Calculated properties

At the DFT-PBE level, tetragonal IrRu [P4/mmm] shows a V/N of 14 Å^3/atom.